Computed values

DFT-PBEsol predicts that neutral In_i in ordered In0.6Ga0.4P0.2As0.8 in Cm, no. 8 (30-atom supercell, elemental reference states) has a defect formation energy of 2.61 eV.
BLYP predicts that a neutral O vacancy (3-fold site) in MgTiO3 in C2/m (30-atom cell, from the pure elements) (remark: doubtful: it includes the strain energy of another functional's geometry) has a defect formation energy of 6.32 eV.